the spin-polarised Bethe-Salpeter equation (on G0W0's levels from HSE06) predicts that TcH$_8$As$_4$O$_{16}$ (space group P$\bar{1}$) has an energy of the lowest d-d exciton by the Bethe-Salpeter equation of 3.00 eV.